Calculated properties

| Compound | System | Method | Remark | ΔE for filling V_O with ½F₂ (q = 0 → +1, E_F = E_CBM, negative if favorable) [eV] | ΔE for filling V_O with ½F₂ (q = +2 → +1, E_F = E_CBM, negative if favorable) [eV] |
|---|---|---|---|---|---|
| F on O's site in amorphous InGaZnO4 of low density (4.75 g/cm³) | at an O site originally bonded to In at 2.11 Å, In at 2.14 Å, In at 2.26 Å | HISS | a learned potential made the glass; not checked against measurements; one site in one model | -4.19 | -5.91 |